Computed values

With HISS, we obtain for an O vacancy near the interface of amorphous HfO2 on amorphous SiO2 (model 2) (5.3 Å into the amorphous SiO2 from interface 1, total charge 0, reaction: Si-Si + H2O → Si-OH + H-Si) (remark: one path at one site in one model; not checked against measurements) a barrier for the forward reaction of 1.14 eV, an E$_{a}$,rev of 3.01 eV and a ΔE$_{rxn}$ of -1.87 eV.
With r2SCAN meta-GGA, we obtain for one F atom replacing one O atom in a-InGaZnO$_{4}$ at a reduced density of 5.53 g/cm³ (O site, original bond lengths 1.90 Å (Ga), 2.02 Å (Zn), 2.11 Å (In), 2.12 Å (Zn)) (remark: a learned potential made the glass; not checked against measurements; one site in one model; one of its charges may have a lower form; in a larger cell the conduction band may take its electrons; the ion has left its site, so it's more like an interstitial near a neutral vacancy; it settled at another place or with other bonds; includes a lasting rearrangement of the glass) an E$_{CBM}$ - E(+1/-1) of -0.79 eV.
With HISS, we obtain for Ir on Ga's site in zinc-blende GaP (F-43m) (net spin 0 μB at charge 0 and 1 μB at charge -1, in a metastable form at charge -1) (remark: the spin is unsure; this method missed its lab check) an E(0/-1) - E$_{VBM}$ of 1.40 eV and an E$_{CBM}$ - E(0/-1) of 1.15 eV.
Calculations on Bi on Si's site next to interstitial F in diamond cubic Si (Fd-3m) (in its lowest form at each charge) with DD-r²SCAN (remark: the pair may not be bound) yield an E(+2/0) - E$_{VBM}$ of 0.08 eV, a pressure coefficient of ε(+2/0) − E$_{V}$ of -19 meV/GPa and a d(E$_{C}$ − E$_{T}$)/dp, +2/0 level of 2 meV/GPa.
With r2SCAN meta-GGA, we obtain for an O atom (bonded to 3 In and 1 Ga; 2.87 Å from the defect) at two interstitial H from a split H2 (charge 0; as one H on metal and a hydroxyl; the metals nearest to either H are In at 1.7 Å, Ga at 2.5 Å, In at 2.7 Å, In at 2.8 Å and In at 3.0 Å) in amorphous oxide of In and Ga in the atomic ratio 2:1 (remark: such values missed their lab check; a learned potential made the glass) a ¹⁷O quadrupole coupling constant (C_Q) of 2.15 MHz and an EFG tensor asymmetry of 0.87.
With r²SCAN on HSE06 geometries, we obtain for a nearest-neighbor Sr$_\text{Zr}$–Vac$_\text{O}$ pair in monoclinic zirconia (charge -1, spin 1/2, on the O site with 3 Zr at a mean 2.09 Å, about C1 symmetry, nucleus: Zr with 6 O at 2.07 to 2.18 Å, with the most spin) (remark: hardly checked against measurements for such a metal; much of the isotropic part may be the PAW potential's error; the isotropic part is numerically unsure by about 3 MHz; the orbital term is left out, and may be large; the isotropic part lacks core polarization; in a test radical the isotropic part was over 25% off the all-electron value) an isotropic hyperfine parameter a for zirconium-91 of -112 MHz.
With ωB97X-D3(BJ), we obtain for the gas-phase TS for protolytic formation of WO(CH$_{3}$O)$_{2}$Cl$_{2}$ from WO(CH$_{3}$O)Cl$_{3}$ and CH$_{3}$OH with release of HCl (singlet PES) an unsigned imaginary frequency ν$_{i}$ of 725 cm-1 and a sum of Hirshfeld charges on the atoms of the first reactant of -0.09 e.
Calculations on a Ga atom (bonded to 4 O; to 5 O without the defect; 2.08 Å from the defect) at an O vacancy with one H 5.5 Å away (charge +1; as H on metal; the missing O was bonded to 1 In and 2 Ga; the metals nearest to the vacant site are Ga at 1.8 Å, Ga at 2.1 Å, In at 2.3 Å, Ga at 2.8 Å and Ga at 3.3 Å) in amorphous phase of In-Ga-Zn-O with 2:3:1 cation stoichiometry with r2SCAN meta-GGA (remark: not checked against measurements; a learned potential made the glass; without the cell's charged background, about 0.2 eV higher per unit of positive charge; with the core hole its sign may differ) yield an initial-state Ga 1s core-level binding energy shift relative to the Ga average in the defect-free film of 0.11 eV and an initial-state ΔBE(Ga 1s) vs. the same atom without the defect of -0.01 eV.
With B2GP-PLYP-D3(BJ)//ωB97X-D3(BJ), we obtain for the gas-phase ion-pair formation e⁻ + PtMe2(PMe3) → PtMe(PMe3)⁺ + CH3⁻ + e⁻ (remark: not checked against measurements) a reaction threshold energy from thermochemistry at 0 K of 8.37 eV.
Calculations on a nearest-neighbor In$_\text{Hf}$–S$_\text{O}$ pair in m-hafnium oxide (ground-state configuration in each charge state) with HSE06 hybrid DFT (remark: not checked against measurements) yield a lowest eigenvalue of the elastic dipole tensor in charge state -1, with the Fermi level at the VBM (positive for lattice expansion) of 2.6 eV, a second-largest principal value of the elastic dipole tensor P$_{ij}$ at q = -1 with the Fermi level at the valence band edge (positive sign for expansion) of 19.0 eV and a largest principal value of the elastic dipole tensor in charge state -1 with the Fermi level at the VBM (positive for lattice expansion) of 23.2 eV.
Calculations on an O atom (neighbours Zn at 1.94 Å (which has 4 O), Zn at 1.96 Å (4 O), Zn at 2.12 Å (4 O), Zn at 2.12 Å (4 O)) in amorphous oxide of Ga and Zn in the atomic ratio 1:2 (melt-quench model no. 1, without defects, 1 eV smearing, energy calibration from the experimental ZnO peak position) with r²SCAN with half a core hole (remark: not checked against measurements; a learned potential made the glass) yield an O K-edge σ$_{abs}$ at peak 1 of 3 of 1.17 Mb, an absolute height of the 2nd of 3 peaks in the oxygen K-edge absorption spectrum of 0.91 Mb and an O K-edge XANES intensity at the top of peak 3 of 3 (as a cross section) of 0.54 Mb.
Calculations on a Ga atom (bonded to 4 O; 3.88 Å from the defect) at interstitial H (charge -1; as a hydroxyl; nearest metals Ga at 2.5 Å, Ga at 2.6 Å, Ga at 2.9 Å, Ga at 3.2 Å and Ga at 3.2 Å) in amorphous Ga2O3 with LAK on r²SCAN geometries (remark: such values missed their lab check; a learned potential made the glass; it may ionize in a larger cell; metals trap two of the electrons) yield a ⁷¹Ga NMR quadrupolar coupling parameter C_Q of -18.9 MHz.
Calculations on indium interfacial diffusion at the coincidence-lattice interface of Ir(111) against O-terminated SiO$_{2}$ α-quartz (0001) (periodic interface cell with 13:4 surface cells, 13.9° between the lattices, SiO$_{2}$ strain -0.4% × -0.4%) with RPBE (remark: the same calculation in r2SCAN missed its lab check; an idealized interface; metastable, as the host can rebuild around the defect) yield a ΔE of the In interstitial or interstitialcy vs. the most stable In configuration there of 0.38 eV.
Calculations on vacancy-mediated migration of Ir in trinickel silicide (#221) (at a Ni lattice site with a paired Ni vacancy, rich limits bounded by the pure elements or by spontaneously forming vacancies, no competing compounds included) with RPBE on r²SCAN geometries (remark: the same calculation in r2SCAN missed its lab check; diffusion in real samples may be far faster) yield an E$_{a}$ for diffusion, equilibrium c$_{v}$, Ni-rich of 2.49 eV and an E$_{a}$ for diffusion, equilibrium c$_{v}$, Si-rich of 1.92 eV.
Calculations on C-site Al impurity at the 90-degree Shockley partial dislocation in carbon (#227) (Burgers vector 1/6⟨112⟩, line along ⟨110⟩, glide plane (111), core structure: glide set, with the double-period reconstruction, one defect per 10.1 Å of line) with HSE06 on r²SCAN geometries (remark: not checked against measurements) yield a stable q (core site, E$_{F}$ − E$_{V}$ = E$_{g}$/2) of -1 e, a most stable charge state in the bulk with the Fermi level at mid-gap of -1 e, a core-site defect level (0/-1) above bulk E$_{v}$ of 1.04 eV, a Fermi level above the bulk VBM at which the defect in the bulk changes between charge states +1 and 0 of 0.08 eV and a Fermi level above the bulk VBM at which the defect in the bulk changes between charge states 0 and -1 of 0.92 eV.
With r²SCAN+rVV10, we obtain for the etch step (*C)3Si• + F2(g) → (*C)3SiF + F(g) (the dangling bond taking F from F2) on H-covered 4H-SiC(0001) with one adatom bound to each topmost Si (supercell cross-section 0.98 nm²) (remark: on the hexagonally stacked one of this polytype's two terraces) a highest occupied level of the slab relative to the vacuum level before reaction of -5.37 eV and an energy of the lowest unoccupied state of the initial slab, referenced to vacuum of -3.63 eV.
Calculations on an O atom (bonded to 2 In and 1 Zn; 3.05 Å from the defect) at an O vacancy (charge +2; the missing O was bonded to 4 In; nearest metals In at 2.3 Å, In at 2.5 Å, In at 2.6 Å, Zn at 3.2 Å and In at 3.4 Å) in amorphous phase of In-Ga-Zn-O with 4:2:3 cation stoichiometry with r2SCAN meta-GGA (remark: not checked against measurements; a learned potential made the glass; without the cell's charged background, about 0.2 eV higher per unit of positive charge; with the core hole its sign may differ) yield an initial-state O 1s core-level binding energy shift relative to the O average in the defect-free film of -0.50 eV and an initial-state ΔBE(O 1s) vs. the same atom without the defect of 0.12 eV.
Calculations on a Ga atom (neighbours O at 1.87, 1.89, 1.92, 1.95 and 2.19 Å; nearest metal Zn at 2.85 Å; 4.44 Å from the defect) at an O vacancy holding one H (charge 0; as H on metal; the missing O was bonded to 2 Ga and 1 Zn; nearest metals Ga at 1.8 Å, Ga at 1.8 Å, Ga at 3.5 Å, Zn at 3.6 Å and Zn at 3.6 Å) in amorphous oxide of Ga and Zn in the atomic ratio 1:1 with r2SCAN meta-GGA (remark: a learned potential made the glass; this form is never the stable one in HSE06) yield a spin-up minus spin-down s-electron count in the atomic PAW sphere of 0.003 electrons, an on-site p spin magnetisation within the PAW radius of 0.001 electrons and a d spin density integrated over the atom's PAW sphere of 0.000 electrons.
With r²SCAN on r²SCAN+rVV10 geometries, we obtain for one Ne atom in a-Ta$_{2}$O$_{5}$ (remark: not checked against measurements; a learned potential made the glass) an E$_{sol}$ (most stable site, vs. free gas, < 0 if bound, median of 5 cells) of 0.01 eV.
Calculations on perovskite BaTiO3 with 2 Sr for Ba and 2 Zr for Ti in 8 formula units (one quasi-random cell, stress-free, space group Cm, pseudocubic axes a ≤ b ≤ c) with DFT-LDA (remark: the same calculation in PBEsol on the r2SCAN+rVV10 structure missed its lab check; its symmetry isn't settled) yield an a-axis high-frequency permittivity ε$_{∞}$ of 5.69, an optical dielectric constant along the b axis of 5.69 and a high-frequency dielectric constant along c of 5.39.
With PBEsol ΔSCF on HSE06 geometries, we obtain for a Hf atom (bonded to 6 O at 2.03 to 2.22 Å; 2.1 Å from the defect's centre; 6.4 Å into the orthorhombic Hf0.5Zr0.5O2 from the interface) at an O vacancy (charge 0; 5.9 Å into the orthorhombic Hf0.5Zr0.5O2 from the interface) in a stack of o-Hf$_{0.5}$Zr$_{0.5}$O$_{2}$(100)/a-SiO$_{2}$ heterostructure (remark: atoms' shifts narrowly missed their lab check; one small model of the interface; the alloy is an ordered stand-in; the frozen core made Hf's shifts 21% too large in test molecules) a Hf 4f core-level shift vs. the average line in pristine orthorhombic Hf$_{0.5}$Zr$_{0.5}$O$_{2}$ of -0.50 eV, an initial-state component of the Hf 4f BE shift with respect to the mean line in undefected orthorhombic Hf$_{0.5}$Zr$_{0.5}$O$_{2}$ of -0.05 eV and a final-state term of ΔE$_{B}$(Hf 4f) relative to the mean E$_{B}$ inside defect-free orthorhombic Hf$_{0.5}$Zr$_{0.5}$O$_{2}$ of -0.45 eV.
With TASK, we obtain for Si occupying one C site near the interface between (11$\bar{2}$0)-oriented 4H-SiC and its SiO$_{2}$ overlayer (distance to interface 1: 0.5 Å, within 4H-SiC, site coordination: 4 Si) (remark: one site in one model; shallow levels aren't counted; includes a wider rearrangement of the stack; involves a charge that breaks a bond of the interface's own) a trap charge state in equilibrium with E$_{F}$ at E$_{v}$ of 4H-SiC of 1 e and a stable charge state for E$_{F}$ at the 4H-SiC conduction band minimum of -2 e.
With ωB97M-V/SMD//B3LYP-D4, we obtain for hydrolysis of the Si–O bond in the SiO$_{2}$ cluster model SiF$_{3}$-OSiH$_{3}$ by H2O in aqueous solution (neat H₂O, associative path, 2 added explicit H₂O) (remark: this method missed its lab check) a ΔG$_{RC}$ relative to isolated reactants (T = 25 °C) of 20.0 kJ mol⁻¹, a ΔG for forming the first intermediate, an adduct, from the separate reactants at 25 °C of 8.3 kJ mol⁻¹, a ΔG of TS2 vs. separated reactants (H transfer, 25 °C) of 30.1 kJ mol⁻¹, a ΔG of the second intermediate vs. separated reactants (adduct, 25 °C) of 16.1 kJ mol⁻¹, a free energy of the H-transfer transition state TS3 relative to the isolated reactants at 25 °C of 27.7 kJ mol⁻¹ and a ΔG(INT3, adduct) vs. separated reactants at 25 °C of 27.1 kJ mol⁻¹.
With rev-vdW-DF2, we obtain for solid Os(C10H22N2)O2 (C10H22N2 has SMILES CC(C)(C)[N-]CC[N-]C(C)(C)C) (molecular crystal, space group Pbcn, 4 formula units per primitive cell) (remark: this method missed its lab check on differences between like compounds; probably too high, as the crystal has no thermal expansion or disorder) a sublimation entropy ΔS$_{sub}$ at 298 K and 1 bar of 219 J/(mol K).
Calculations on an O atom (bonded to 4 Ga; 2.56 Å from the defect) at interstitial H (charge +1; as a hydroxyl; nearest metals Ga at 2.3 Å, Ga at 2.5 Å, Ga at 2.5 Å, Ga at 2.7 Å and Ga at 3.2 Å) in amorphous In-Ga oxide (In:Ga = 1:5) with r2SCAN meta-GGA (remark: such values missed their lab check; a learned potential made the glass) yield a ¹⁷O quadrupole coupling constant (C_Q) of -3.17 MHz and an EFG tensor asymmetry of 0.75.
Calculations on interstitially incorporated H close to where an amorphous HfO$_{2}$ film meets a single layer of MoS$_{2}$ (0.4 Å into the monolayer MoS2 from interface 2, bonded to 1 O at charge +1, bonded to 1 Hf at charge -1, Fermi level at the VBM of monolayer MoS2, against H2 molecules) with HISS (remark: one site in one model; not checked against measurements) yield a defect formation energy E$_{f}$ for q = +1 of -2.99 eV, a defect formation energy E$_{f}$ for q = 0 of 1.41 eV and a defect formation energy E$_{f}$ for q = -1 of 3.46 eV.
Calculations on an O atom (neighbours Ga at 1.87 Å (which has 4 O), Ga at 1.92 Å (4 O), In at 2.15 Å (6 O)) in amorphous phase of In-Ga-Zn-O with 2:1:1 cation stoichiometry (melt-quench model no. 7, without defects, 1 eV smearing, energy calibration from the experimental ZnO peak position) with r²SCAN with half a core hole (remark: such values missed their lab check; a learned potential made the glass) yield a X-ray absorption onset E$_{onset}$ at the O K edge (0.25 Mb criterion) of 532.25 eV, an intensity-weighted mean energy of the O K-edge absorption (528–548 eV) of 538.67 eV, a X-ray absorption peak energy E$_{p}$ (O K edge, 1st of 2 peaks) of 534.8 eV and a hν at the 2nd of 2 O K-edge absorption maxima of 539.5 eV.
Calculations on OCHCC(O)O* → CC(O)O* + HCO* on Ir(100) with harmonic transition-state theory on optB88-vdW//rev-vdW-DF2 (remark: the same calculation in rev-vdW-DF2 missed its lab check on barriers) yield a log₁₀ of the forward rate constant k$_{f}$ (s⁻¹) at 200 °C of 1.8, a log₁₀ of the forward rate constant k$_{f}$ (s⁻¹) at 300 °C of 3.8, a log₁₀ of the forward rate constant k$_{f}$ (s⁻¹) at 400 °C of 5.2 and a 300 °C reverse rate constant per site at unit coverages, log10(k/s⁻¹) of 4.9.
With DD-r²SCAN, we obtain for a nearest-neighbor Mg$_\text{Ga}$–Vac$_\text{Ga}$ pair in hexagonal gallium nitride (spin magnetic moments of 2 and 1 μB in charge states -2 and -3, respectively) (remark: the pair isn't bound at some charges) an offset ΔQ of the potential energy curve minima for charge states -2 and -3 of 1.74 amu^½ Å and a largest single-atom relaxation between charge states -2 and -3 of 0.12 angstrom.
With r2SCAN meta-GGA, we obtain for tetragonal (P42/nmc) HfO2 with Mg on 3.12% of the cation sites, compensating vacancies on 1.56% of the O sites and uncompensated vacancies on 1.56% of the O sites (stress-free, one quasi-random Hf31MgO62 cell) (remark: not checked against measurements; the tetragonal cell is distorted, and is tetragonal only on average) a shortest edge length of the pseudo-cubic unit cell of 5.060 angstrom, an intermediate pseudocubic lattice parameter of 5.090 angstrom and a largest of the three pseudocubic cell lengths of 5.173 angstrom.
With PBEsol ΔSCF on r²SCAN+rVV10 geometries, we obtain for a C atom (bonded to 3 H and C; 3.8 Å above the adsorbate-free surface's top heavy atom; one of 2 alike) of intact adsorbed SiH2(NEt2)2 on bare (010) surface of NiSi (space group Pnma, b < a and b < c) (coverage = 0.44/nm2) (remark: not checked against measurements; the thin slab distorts; the surface is metastable, as it has a lower form) a core-level C 1s binding-energy shift (relative to C bonded to 3 H and C in gaseous SiH2(NEt2)2, after adding the adsorbate-free surface's work function) of -0.66 eV.
With binary-encounter-Bethe (BEB) theory on G0W0 levels//ωB97X-D3(BJ), we obtain for gaseous HfCl3(OiPr) (name: trichloro(isopropoxo)hafnium) (remark: not checked against measurements) a total electron ionization (EI) cross-section maximum of 24.1 Å² and a peak position of the electron-impact ionization cross section of 73 eV.